Simulation summary

Crystal  Symmetry  Case  Method  Remark  Result
zinc-blende InP  -  Si_In, net charge +1 per defect, number density 1 x 10^20/cm^3, scattering by free charge carriers excluded  PBEsol (partly with r2SCAN force constants) + T-matrix and Boltzmann transport  the same calculation in r2SCAN missed its lab check on dopants that give free carriers; the defect's scattering is probably a little low  κ_lat at 300 K with the defect modeled as a pure force-constant perturbation 32.3 W/(m·K)
the gas-phase dissociative ionization e⁻ + AlHMe2 → AlHMe⁺ + CH3 + 2 e⁻  -  -  PBE0-D3(BJ)//ωB97X-D3(BJ)  not checked against measurements  thermochemical reaction threshold ΔE(0 K) 10.05 eV
non-crystalline In–Ga–Zn oxide with [In]:[Ga]:[Zn] = 5:1:3  -  In atom (bonded to 6 O at 2.12 to 2.21 Å), sample 1, generated by quenching, no defect introduced  HSE06 on r2SCAN geometries  such values missed their lab check, which had only other elements; a learned potential made the glass  ¹¹⁵In C_Q -178 MHz
OH/H-terminated Ge(100)-(2×1) (one of each per dimer, all OH on the same side of the dimer row)  -  band of the bend of OH bonded to Ge (the lower in wavenumber of 2 such; one mode per cell) at the reacting site after the step O-H* + SiMe3(NMe2) → O-SiMe3* + HNMe2, A_cell = 1.3 nm²  r2SCAN+rVV10  not checked against measurements; this method's intensities are noisy on Si and Ge, and weak ones by twofold or more; the product may have lower forms  surface-normal component of the infrared intensity per cell 38 km/mol
melt-quenched amorphous InGaZnO4 (quench rate 270 K/ps)  -  Zn atom (bonded to 4 O and 1 H; to 4 O without the defect; 2.02 Å from the defect) at interstitial H (charge -1; as H on metal; nearest metals Zn at 1.6 Å, Zn at 2.0 Å, In at 2.7 Å, Ga at 2.8 Å and Zn at 3.1 Å)  HSE06 on r2SCAN geometries  such values missed their lab check; a learned potential made the glass; usually not the lowest form at this charge; includes a lasting rearrangement of the glass  zinc-67 quadrupolar coupling C_Q -33.0 MHz
amorphous ternary oxide containing indium and gallium in a mole ratio of 1 to 5  -  H atom (neighbours Ga at 1.55 Å (which has 4 O), Ga at 2.04 Å (4 O); nearest O at 2.47 and 2.53 Å) at an O vacancy holding one H (charge -1; as H on metal; the missing O was bonded to 3 Ga; nearest metals Ga at 2.1 Å, Ga at 2.2 Å, Ga at 2.3 Å, Ga at 3.1 Å and Ga at 3.7 Å)  HSE06 on r2SCAN geometries  such values missed their lab check, which had only other elements; a learned potential made the glass; metals trap two of the electrons, and in HSE06 such forms are almost never as stable as charge +1; includes a lasting rearrangement of the glass  nuclear quadrupole coupling constant C_Q of ²H 0.097 MHz; asymmetry parameter η of the electric field gradient tensor 0.05
aminated (001) face of monoclinic-phase HfO2 carrying 3.8 bridge-bonded NH2 and 3.8 bridge-bonded OH per square nanometer, after adsorbing 5.7 molecules of HCl per square nanometer  -  A = 1.05 nm² per surface cell  r2SCAN+rVV10  a rebuilt layer, which a real surface needn't reach; the starting surface has a lower form  shift of the vacuum level from the unmodified surface, relative to the potential deep in the slab 0.86 eV
sapphire (Al2O3)  -  P_O, total magnetic moment 0 μB for q = +7 and 1 μB for q = +6  DD-r2SCAN  it has rearranged away from the named sites; one charge is never the lowest (negative U); the same atoms are lower as another defect; an unsure charge correction  configuration coordinate displacement ΔQ for the +7/+6 transition 2.32 amu^½ Å; largest atom displacement on changing charge state, +7/+6 0.26 Å
PdAl  P213  Al on Pd's site  PBEsol + dilute-defect thermodynamics with r2SCAN vibrations  not checked against measurements  log10 of the equilibrium defect site fraction (per lattice site) at 400 °C, on-stoichiometry -11.1; log₁₀ of the thermal-equilibrium defect concentration per lattice site at 400 °C for an 0.2 at.% Al excess -2.7; log₁₀ of the thermal-equilibrium defect concentration per lattice site at 400 °C for an 0.2 at.% Pd excess -19.4
non-crystalline In–Ga–Zn oxide with [In]:[Ga]:[Zn] = 1:1:4  -  In atom (bonded to 6 O; 2.13 Å from the defect) at an O vacancy holding one H (charge -1; as H on metal; the missing O was bonded to 4 Zn; nearest metals Zn at 1.5 Å, Zn at 1.7 Å, In at 2.1 Å, Zn at 2.7 Å and Zn at 3.3 Å)  DFT (r2SCAN)  not checked against measurements; a learned potential made the glass; it may ionize in a larger cell; metals trap two of the electrons, and in HSE06 such forms are almost never as stable as charge +1; without the cell's charged background, about 0.2 eV higher per unit of positive charge; with the core hole its sign may differ  ΔE_B(In 1s, initial state) with respect to the pristine-film In average 0.16 eV; initial-state contribution to the In 1s binding energy shift, referenced to the same atom with no defect present -0.11 eV
short-circuited TiN(111)/Hf0.5Zr0.5O2(001)/TiN(111) capacitor with a polar Pca2_1 film and Ti-terminated electrodes  -  8 cation planes thick, ordered alloy, rock-salt TiN strained to fit the film, abrupt single-domain model, polarization counted from cubic fluorite, with Ti in place of all the outermost cations at its top interface  r2SCAN+rVV10  not checked against measurements  [E(P↑) − E(P↓)]/A -0.30 J m⁻²; top-contact voltage for zero energy difference between opposite polarizations, to linear order 0.32 V
4L WS2 (AbA/BcB/CbC/AcA)  -  registry given bottom first, anions in caps  rev-vdW-DF2 with spin-orbit coupling  not checked against measurements  computed VBM–CBM gap 1.04 eV
CHC(C)OH/Rh(211) adsorption system  -  -  rev-vdW-DF2  -  nearest surface Rh distance from adsorbate C 1.94 Å; largest C-C bond length inside the adsorbate 1.44 Å; adsorbate C–H bond length 1.10 Å; adsorbate C–O bond length 1.34 Å; adsorbate O–H bond length 0.99 Å
gas-phase reaction CH3C(O)OH + Si(OH)3(Si(OH)3) → SiH(OH)3 + Si(OH)3(OC(O)(CH3))  -  second reactant: a molecular model of an oxygen vacancy, which is an Si-Si bond; surface modeled: silica  transition-state theory with Eckart tunneling on r2SCAN-D4//ωB97X-D3(BJ)  not checked against measurements  log10 of the bimolecular rate constant in cm³/(molecule·s) at 100 °C (high-pressure limit) -29.3; log10 of the bimolecular rate constant in cm³/(molecule·s) at 200 °C (high-pressure limit) -26.6; log10 of the bimolecular rate constant in cm³/(molecule·s) at 300 °C (high-pressure limit) -24.8; log10 of the bimolecular rate constant in cm³/(molecule·s) at 400 °C (high-pressure limit) -23.6
first transition state in the aqueous cleavage of the Si-O bond of Si(OH)3-OSi(OH)3 (a cluster model of SiO2) by acid hydrolysis with H3O⁺  -  4 further explicit waters, etchant at 1 mol/L, associative path; at this point: Si-O forms  B3LYP-D4/C-PCM  -  length of the Si–O bond to the leaving group 1.625 Å; magnitude of the imaginary vibrational frequency 174 cm-1; r(Si–O, forming) 2.294 Å; angle between the forming bond and the leaving-group bond 84 °
Mo-terminated A15 Mo3Al(111) with a flat, clean surface  -  p(1×1) cell  r2SCAN + Boltzmann transport  this method missed its lab check on pure metals  fraction of drift momentum lost in surface scattering, 1 - p (0 if specular) 1.242; (ρ_film − ρ_0)·t/2 for a thick film with two identical surfaces 28.81 μΩ cm nm; unrelaxed 1 − p, with p the Fuchs specularity parameter (0 for specular reflection) 1.226; surface-scattering contribution to the resistivity–thickness product per surface, thick-film limit, for fully diffuse scattering (p = 0) 23.19 μΩ cm nm
electron-impact ion-pair formation from gas-phase P(SH)2 yielding P(SH)⁺ and SH⁻  -  -  ωB97M-V//ωB97X-D3(BJ)  not checked against measurements  thermochemical reaction threshold ΔE(0 K) 8.70 eV
gas-phase reaction Mg(dmae)2 → Mg(dmae) + dmae  -  dmae: 2-dimethylaminoethoxo  PBE0-D3(BJ)  not checked against measurements  bond dissociation enthalpy at 298 K 454.5 kJ mol⁻¹; ΔrS(298 K, 1 bar) 217 J/(mol K)
ZnO (space group P6_3mc) doped with 5.9×10²⁰ cm⁻³ of Si replacing 1.39% of the Zn atoms  -  non-SOC calculation, ordered array of neutral impurities, host at its undoped r2SCAN lattice constants  DFT (r2SCAN)  the same calculation in HSE06 missed its lab check  electron optical mass parallel to c for the rigid-band host at equal carrier concentration 0.457 m0; m*_opt ⊥ c (undoped host, rigid bands, same n) 0.477 m0
pair of bare Mo(110) and, as its reference, amorphous Ta2O5 with 4.7 OH/nm²  -  initial uptake of MoCl5 after the inhibitor butylphosphonic acid (100 Pa; a full layer wherever it stays), partial pressure of the precursor: 10 Pa  transition-state theory on r2SCAN+rVV10 (no better than guessing on published processes)  this method missed its lab check on sticking probabilities; first steps on ideal surfaces, not a film's selectivity; one patch of a glass that a learned potential made; the limits are for a further step that takes 1 s or no time; the slab has a lower form; this approach missed its lab check on selectivity; uptake on Ta2O5 may be too high  lower bound on the orders of magnitude by which uptake is faster on Mo(110) than on Ta2O5 at 250 °C -15.6; upper bound for the uptake rate on Mo(110) relative to that on Ta2O5, as log10, at 250 °C 22.0
gas-phase reaction BBr3 + H2O → BBr2(OH) + HBr  -  -  transition-state theory on ωB97M(2)//PBE0-D3(BJ)  not checked against measurements; the barrier from the reactants' complex may be much higher  common logarithm of the pseudo-unimolecular rate constant in s⁻¹ at 200 °C with the co-reactant at 100 Pa -1.0; common logarithm of the pseudo-unimolecular rate constant in s⁻¹ at 300 °C with the co-reactant at 100 Pa -0.3; common logarithm of the pseudo-unimolecular rate constant in s⁻¹ at 400 °C with the co-reactant at 100 Pa 0.2
ZrO2:Al,Gd (P21/c monoclinic), Al on 6.25% and Gd on 6.25% of cation sites, compensating vacancies on 3.12% of O sites  -  fully relaxed Zr28Al2Gd2O62 supercell, one special quasi-random structure  DFT-LDA  not checked against measurements  one third of the trace of the optical dielectric tensor 5.10
C in the core of the Σ13 (510)[001] STGB in FCC Cu  -  interstitial solute, areal density 3.07 nm⁻²  LAK + Landauer transport  the same calculation in r2SCAN missed its lab check on pure metals' clean boundaries; may not be converged  change in specific resistance relative to the clean grain boundary 0.325 fΩ m²; area-specific resistance 0.440 fΩ m²; 1 − T̄ (T̄ = mean electron transmission probability) 33.1 %; ballistic Landauer conductance per unit area 0.7532 ×10¹⁵ S/m²
RhAl  Pm-3m, No. 221  isolated [100] wire in vacuum, 0.58 nm in diameter,, modeled as a periodic Al3Rh3 cell of 6 atoms  DFT (r2SCAN)  -  fractional coordination loss 1 − ⟨Z⟩/Z_bulk of the ideal cut (neighbors within 3.09 Å) 43 %; ratio of undercoordinated to total atoms N_uc/N_tot for the ideal bulk truncation 100 %
cleavage of the Ge–H bond in the germanium cluster model Ge(GeH3)F2–H by HF in aqueous solution  -  3 added explicit waters, c(etchant) = 1 mol/L, along the associative path  LC-ωPBE-D3(BJ)/SMD//B3LYP-D4  this method missed its lab check; ωB97M-V's barriers for Ge and SiGe are far above those from measured etch rates  Gibbs energy of activation at 25 °C taken as the largest increase from the reactants or any preceding minimum 124.4 kJ mol⁻¹; log10(k_Eyring/s⁻¹) per bond at 25 °C with 1 mol/L etchant -9.0
gas-phase negative ion formation via e⁻ + PO2Br → PO2 + Br⁻  -  -  B2GP-PLYP-D3(BJ)//ωB97X-D3(BJ)  not checked against measurements  thermochemical reaction threshold ΔE(0 K) -0.49 eV
Ca5Pt2  C2/c, No. 15  r²SCAN geometry, b < c < a setting  HSE06 + Boltzmann transport with a constant mean free path  the same calculation in r2SCAN missed its lab check  apparent Hall density at T = 295 K based on the magnitude of the average R_H 1.31 ×10²² cm⁻³; Hall mobility per nanometre of carrier mean free path (T = 295 K) 1.81 cm²/(V s)
reaction Ti(CH3NCH2)(N(CH3)2)* → Ti(N(CH3)2)* + CH3NCH2* on Si/Ti-terminated C54-TiSi2(131) (axes a < b < c)  -  -  harmonic transition-state theory on rev-vdW-DF2  this method missed its lab check on barriers; the barrier may be too low, as DFT didn't follow the whole path  log10 k_fwd (s⁻¹) at 200 °C -4.1; log10 k_fwd (s⁻¹) at 300 °C -1.2; log10 k_fwd (s⁻¹) at 400 °C 0.8; log10 of the reverse rate constant in s⁻¹ at 300 °C, per site at unit coverages 7.8
gaseous SnCl  -  name: tin monochloride  binary-encounter-Bethe (BEB) theory on Hartree-Fock orbitals with an ωB97M-V threshold  not checked against measurements  electron impact energy at maximum σ_ion 54 eV
non-crystalline In–Ga–Zn oxide with [In]:[Ga]:[Zn] = 2:1:1  -  In atom (bonded to 5 O; 3.87 Å from the defect) at interstitial H (charge -1; as H on metal; nearest metals Zn at 1.5 Å, Ga at 2.1 Å, In at 2.6 Å, In at 3.2 Å and Ga at 3.5 Å)  HSE06 on r2SCAN geometries  such values missed their lab check, which had only other elements; a learned potential made the glass; usually not the lowest form at this charge  ¹¹⁵In C_Q -183 MHz
gaseous Ir(CO)(CNMe)⁻  -  singlet, anion of: carbonyl(methyl isocyanide)iridium  ωB97X-D3(BJ)  -  zero-point vibrational energy 1.502 eV
a bilayer of WSSe (S-W-Se from the bottom) on WSe2 midway between AbA BcB and AbA CaC stacking  -  sites lettered from the bottom, anions in capitals, strained to a common lattice  rev-vdW-DF2  not checked against measurements; sensitive to the choice of valence shells  total energy relative to the AbA BcB configuration 20.43 meV per unit cell; vertical distance between the nearest atomic planes of adjacent layers 3.210 Å